Computed values

MgTiN2 (R-3m) was studied in DFT-PBEsol, where its C33 equals 427.1 GPa, its C44 equals 134.4 GPa, its isotropic Poisson ratio (VRH) equals 0.194, its aggregate compressional wave velocity VP equals 10.02 km/s, its transverse sound velocity vt of the polycrystalline aggregate equals 6.174 km/s and its Debye characteristic temperature from elastic data equals 951.7 K.
Mg4Pt2PdZn (R-3m) was studied in SOGGA11, where its computed bandgap equals 0.00 eV.
SrRhAs (P213) was studied in DFT (r2SCAN), where its E_f equals -1.01 eV atom⁻¹.
Ti2WCo6Ni3 (R3m) was studied in DFT (r2SCAN), where its crystal density equals 9.957 g/cm³, its mean nearest-neighbour distance equals 2.441 Å, its cell parameter a equals 5.046 Å, its unit-cell parameter c equals 18.36 Å and its average nearest-neighbor distance at the 12-coordinate W site equals 2.528 Å.
Within SevenNet-l3i5 (machine-learned potential), Ba3SrMg4 (P4/mmm) (uniaxial strain ∥ [001]: +1.5%) is found to have an average volume per atom of 40.5 Å³ per atom.
Within DD-RSH-CAM, AlNbF8 (Amm2) is found to have a strong-absorption onset (α = 10 μm⁻¹) of 11.19 eV, a R at 589 nm of 2.706 %, an optical constant n at 589 nm of 1.394, an optical constant k at λ = 589 nm of 0.000, an optical constant n at 193 nm of 1.442 and an optical constant k at λ = 193 nm of 0.000.
InBi (P4/mmm) was studied in hybrid DFT (HSE06), where its computed bandgap equals 0.00 eV.
Within DFT-PBEsol, Nb5Ir7 (Pmm2) (+3.6% biaxial strain in the (001) plane, other dimensions held) is found to have a density of states N(E) averaged over approximately EF ± 0.4 eV of 0.891 states/eV per atom, a strain energy of 73.63 meV per atom and a ⟨σ∥⟩ (tension positive) of 19.57 GPa.
SrTaO3 (I4/mcm) (uniaxial strain ∥ [110]: +1%) was studied in SevenNet-l3i5 (machine-learned potential), where its strain energy equals 1.106 meV per atom and its stress along the uniaxial loading direction (positive for tension) equals 2.641 GPa.
Within DFT-PBEsol, CsRbH2 (P4/mmm) (+1.2% (110) biaxial strain) is found to have a static dielectric constant of 13.8.
Within GFN1-xTB (tight binding), W3ReS8 (P-6m2) (+1.5% (0001) biaxial strain) (remark: doubtful: it relaxed to a cell whose proportions differ from the given one's by over 8%) is found to have a density of states N(E) averaged over approximately EF ± 0.4 eV of 0.185 states/eV per atom, a strain energy of 5.113 meV per atom and a ⟨σ∥⟩ (tension positive) of 3.221 GPa.
WAu4 (R-3m) was studied in hybrid DFT (HSE06), where its E_f equals 0.24 eV atom⁻¹.
Within SOGGA11, NbCoNi2Si5 (Imm2) is found to have an average volume per atom of 14.3 Å³ per atom.
SnPo (F-43m) was studied in SCAN+rVV10, where its density of states N(E) averaged over approximately EF ± 0.2 eV equals 0.402 states/eV per atom and its mean Fermi velocity ⟨vF⟩ equals 5.177 10⁵ m/s.
Within vdW-DF-cx, Ti2ZnN MAX phase (+2% (0001) biaxial strain) is found to have a density of states N(E) averaged over approximately EF ± 0.2 eV of 0.483 states/eV per atom.
Within BEEF-vdW, Sr6ZnIn (Cmmm) is found to have an average volume per atom of 44.1 Å³ per atom.